DFT results

According to r2SCAN, diffusion of the pair of substitutional Mg and a vacancy on Al sites along the Σ5 (210)[001] symmetric tilt grain boundary in L12 Al3Sc (remark: not checked against measurements) has a segregation energy from the same defect in bulk Al3Sc (negative if bound) of -1.08 eV.